{"formula": "ScTaO4", "sg": "P21/c", "xc": "RPBE", "hole eff. mass (directional harmonic avg.) [mₑ]": 1.463}